DFT results

Within r2SCAN, tetragonal AlGaIr2Fe2Ti2 (P-4m2) is found to have a bandgap pressure coefficient αP of 2.4 meV/GPa, a calculated volume deformation potential of the band gap aV of -0.55 eV, a calculated derivative of the smallest direct gap with respect to ln V of -0.53 eV and a bulk modulus of 232 GPa. Within r2SCAN, triclinic Hf2ON2 (P1) is found to have a bandgap pressure coefficient αP of -5.5 meV/GPa, a calculated volume deformation potential of the band gap aV of 1.24 eV, a calculated derivative of the smallest direct gap with respect to ln V of 0.71 eV and a bulk modulus of 226 GPa.